DFT results

Formula, System, Theory, Remark, Result
δ-Ni₂Si(100) slab with one atom of its terminating Ni plane replaced by Hf, b < a < c setting, RPBE on rescaled rev-vdW-DF2 geometries, the same calculation in rev-vdW-DF2 missed its lab check on pure metals; the clean slab may be magnetic, incorporation energy of Hf in place of Ni with respect to crystalline Hf and ferromagnetic crystalline Ni 0.29 eV
one O dopant at a first-layer Cu lattice site of the Cu(100) slab, O displaced from the lattice site after relaxation, rev-vdW-DF2, this method missed its lab check on pure metals, "substitutional formation energy E_f (μ_O from gaseous H₂O minus H₂, μ_Cu from bulk solid Cu) 0.83 eV; E_seg (vs. equivalent site 5.4 Å deep, negative when this site is preferred) -1.72 eV"
As in place of one Si atom 3.2 Å below the Si-terminated Mo3Si(110) surface, -, RPBE on rescaled rev-vdW-DF2 geometries, the same calculation in rev-vdW-DF2 missed its lab check on pure metals, "substitutional incorporation energy (As source: gaseous AsH₃ minus 3/2 H₂, Si sink: crystalline Si) 0.80 eV"
Cl in place of one Si atom in the top plane of the Si/Ti-terminated C54-TiSi2(131) surface, "axis convention a < b < c, Cl relaxes away from the substitutional site", RPBE on rescaled rev-vdW-DF2 geometries, the same calculation in rev-vdW-DF2 missed its lab check on pure metals, "E_sub (Cl from HCl(g) − ½H₂(g), Si to Si(s)) -1.27 eV; E_seg (vs. equivalent site 4.6 Å deep, negative when this site is preferred) -3.56 eV"
substitutional O on the Si site 4.5 Å below the Mo/Si-terminated (110) surface of tetragonal MoSi₂, -, BEEF-vdW on rescaled rev-vdW-DF2 geometries, the same calculation in rev-vdW-DF2 missed its lab check on pure metals, "substitutional formation energy E_f (μ_O from gaseous H₂O minus H₂, μ_Si from bulk solid Si) 3.81 eV"
one As dopant at a first-layer Ru lattice site of the Ru(0001) slab, -, RPBE on rescaled rev-vdW-DF2 geometries, the same calculation in rev-vdW-DF2 missed its lab check on pure metals, "substitutional incorporation energy (As source: gaseous AsH₃ minus 3/2 H₂, Ru sink: crystalline Ru) -1.69 eV; E_seg (vs. equivalent site 4.2 Å deep, negative when this site is preferred) -2.17 eV"
Ni in place of one Co atom 0.2 Å below the Al/Co-terminated CoAl(110) surface, -, BEEF-vdW on rescaled rev-vdW-DF2 geometries, the same calculation in rev-vdW-DF2 missed its lab check on pure metals, "substitution energy (Ni taken from ferromagnetic solid Ni, Co returned to ferromagnetic solid Co) -0.52 eV; E_seg (vs. equivalent site 4.1 Å deep, negative when this site is preferred) -0.49 eV"
substitutional Ag on the W site in amorphous W₃₆Si₁₄N₅₀, site average, DFT-r2SCAN, not checked against measurements; a learned potential made the glass; the glass settled further at some sites, E_sub with μ_Ag and μ_W set to the bulk elements 1.29 eV